BaLa₂Ir [R3̄m], (0001) in-plane biaxial strain of +1%, no out-of-plane cell relaxation by r2SCAN+SOC → near-Fermi-level density of states (DOS, window half-width ≈ 0.2 eV) 0.889 states/eV per atom, average v_F 2.911 10⁵ m/s, strain energy E_s 1.623 meV atom⁻¹, average of the two in-plane principal stresses (tension taken as positive) 0.649 GPa
ordered Ta₀.₅Nb₀.₅Pd₃ [P6̄m2] by WC → near-Fermi-level density of states (DOS, window half-width ≈ 0.2 eV) 0.525 states/eV per atom